Q: What does AM05 give for scheelite-type calcium molybdate (space group I4_1/a)?
A: The electron effective mass m* is 2.59 mₑ.

Task: estimate the WC result for Cd3ZnSSe3 (space group P3m1).
Answer: theoretical band gap E_g 0.48 eV

Q: What does vdW-DF give for orthorhombic ordered W0.75Mo0.25O3 (space group Pmmm) (remark: doubtful: the gap is so narrow that the bands may be inverted)?
A: The directional harmonic mean hole mass ⟨1/m_h*⟩⁻¹ is 1.663 mₑ.

Task: estimate the GGA-PBEsol result for CeGaO3 (space group Pm-3m).
Answer: total magnetic moment per atom 0.20 μB/atom